When the Si(Al)–Si(Al) complex in θ-alumina (C2/m) (charge -1, spin 1/2, on the Al site with 4 O at a mean 1.77 Å and the Al site with 6 O at a mean 1.93 Å, about Cs symmetry, nucleus: Al with 4 O at 1.77 to 1.82 Å, 2.72 Å from the atom with the most spin, mean of 2 alike) is calculated with HSE06 (remark: this charge is never the stable one), the ²⁷Al quadrupolar coupling constant is -3.03 MHz, the asymmetry parameter of the electric-field-gradient (EFG) tensor is 0.56, the spin density integrated over the atom's Voronoi cell is 0.151 electrons, the atomic s spin population ρ_s (PAW sphere) is 0.009 electrons, the p-projected spin magnetization within the atom's PAW sphere is 0.022 electrons and the atomic d spin population ρ_d (PAW sphere) is 0.015 electrons.

We ran PBEsol on HSE06 geometries on the Sc(Al)–V(N) complex in wurtzite aluminum nitride (P63mc) (charge -2, spin 1/2, about C1 symmetry, nucleus: Al with 4 N at 1.85 to 1.90 Å, 5.28 Å from the atom with the most spin) and found that its ²⁷Al quadrupolar coupling constant is -3.42 MHz and its spin density integrated over the atom's Voronoi cell is 0.010 electrons.